rhombohedral ScAlO3 [R32] by r2SCAN meta-GGA (remark: without LO-TO splitting) → top optical phonon 695 cm-1
L12 TaRh3, shear strain of +4.5% between the [110] and [001] directions by r2SCAN meta-GGA (remark: without LO-TO splitting) → top optical phonon 252 cm-1
cubic LaYHgZn [F-43m] by AM05 (remark: without LO-TO splitting) → top optical phonon 141 cm-1
rhombohedral Cd5SSeTe3 [R3m], [0001] axis strained uniaxially by +1.6% by DFT (PBEsol) (remark: without LO-TO splitting) → top optical phonon 262 cm-1